Simulation summary

At the DFT-HSE06 level, Ni2CuAl4 (R-3m) shows an enthalpy of formation of -0.3 eV per atom.
At the DFT-r2SCAN level, potassium hexafluororuthenate(V) (R-3, no. 148) shows an enthalpy of formation of -2.4 eV per atom.